{"compound": "TlNa2PS4", "space_group": "I-42m", "method": "HSE06", "remark": "doubtful", "directionally averaged hole effective mass (harmonic mean) [m₀]": 0.731}
{"compound": "Pb3HfTiMnO9", "space_group": "P3m1", "method": "mBJ", "directionally averaged hole effective mass (harmonic mean) [m₀]": 0.555, "largest on-site spin moment [μB]": 2.521}